Calculated properties

r2SCAN meta-GGA predicts that Cu3Pd4O12 (#204) has a mean Bader charge (Cu) of 1.35 e, a mean Bader charge (Pd) of 1.55 e and a mean Bader charge (O) of -0.86 e.

r2SCAN meta-GGA predicts that Mg2Zn2In3 (#65) has a mean Bader charge (Mg) of 1.52 e, a mean Bader charge (Zn) of -0.96 e and a mean Bader charge (In) of -0.37 e.

r2SCAN meta-GGA gives FrP2IO8 (#12) a mean Bader charge (Fr) of 0.94 e, a mean Bader charge (P) of 3.84 e, a mean Bader charge (I) of 2.83 e and a mean Bader charge (O) of -1.43 e.

r2SCAN meta-GGA gives CaPdGa2Si (#63) a mean Bader charge (Ca) of 1.41 e, a mean Bader charge (Pd) of -1.02 e, a mean Bader charge (Ga) of 0.08 e and a mean Bader charge (Si) of -0.56 e.

r2SCAN meta-GGA predicts that LaPt4In6 (I-42m) has a mean Bader charge (La) of 1.59 e, a mean Bader charge (Pt) of -1.21 e and a mean Bader charge (In) of 0.54 e.

r2SCAN meta-GGA gives Mg2NiGa8 (#123) a mean Bader charge (Mg) of 1.60 e, a mean Bader charge (Ni) of -0.57 e and a mean Bader charge (Ga) of -0.33 e.

r2SCAN+U+rVV10 gives Tl3V2Cl9 (Cm) a mean Bader charge (Tl) of 0.80 e, a mean Bader charge (V) of 1.76 e and a mean Bader charge (Cl) of -0.66 e.

r2SCAN meta-GGA gives Zr2Ir9Zn (#123) a mean Bader charge (Zr) of 1.86 e, a mean Bader charge (Ir) of -0.49 e and a mean Bader charge (Zn) of 0.72 e.

r2SCAN meta-GGA predicts that V2NiPd3 (#25) has a mean Bader charge (V) of 1.11 e, a mean Bader charge (Ni) of -0.31 e and a mean Bader charge (Pd) of -0.64 e.

r2SCAN meta-GGA gives Sc2Rh4Ir2B (#139) a mean Bader charge (Sc) of 1.66 e, a mean Bader charge (Rh) of -0.46 e, a mean Bader charge (Ir) of -0.82 e and a mean Bader charge (B) of 0.19 e.

r2SCAN+rVV10 gives Pb2GeCl6 (P21/c) a mean Bader charge (Pb) of 1.36 e, a mean Bader charge (Ge) of 1.16 e and a mean Bader charge (Cl) of -0.65 e.

r2SCAN meta-GGA gives RhPdZn4 (C2/m) a mean Bader charge (Rh) of -0.67 e, a mean Bader charge (Pd) of -0.61 e and a mean Bader charge (Zn) of 0.32 e.